r2SCAN+rVV10 run on (2×1)-reconstructed Si(100) surface with each dimer atom capped by a single H, band of the wag of BH2 bonded to B (mixed with the wag of H bonded to two B; torsion of BH2 bonded to B; one mode per cell) at the reacting site after the step Si-H* + B2H6 → Si-B2H5* + H2, 1.2 nm² cell (remark: the product may have lower forms) finished: harmonic normal-mode frequency = 918 cm⁻¹
r2SCAN+rVV10 run on low-cristobalite SiO2(101) (single-silanol coverage: 4.9 nm⁻²), band of the Si-O stretch of OH bonded to Si (mixed with the bend of OH bonded to Si; motion of the slab's own bonds; the higher in wavenumber of 2 such; 3 modes per cell) at the reacting site after the step O-H* + HfCp2Me2 → O-Hf(C5H5)2Me* + CH4, 1.6 nm² cell (remark: such values missed their lab check in r2SCAN+rVV10; the product may have lower forms) finished: mean harmonic wavenumber weighted by IR intensity = 977 cm⁻¹